Simulation summary

| formula | symmetry | system | theory | result |
|---|---|---|---|---|
| rocksalt InSe | Fm3̄m | - | rVV10 | volume per atom 26.4 Å³ per atom |
| ordered ZrS₁.₅Se₀.₅ | - | 2D slab, biaxial strain ε∥ = -0.8% | r²SCAN | theoretical VBM–CBM gap 1.26 eV |
| YOCl | - | 2D slab, constrained to the BiOCl lattice | GGA-PBEsol | electron affinity 2.48 eV |
| TiNbMo₂ | Imm2 | biaxially strained by -1.5% in the (001) plane | GGA-PBE | longest Ti–neighbour distance in the first coordination sphere 3.191 Å; out-of-plane strain normal to (001) 1.515 % |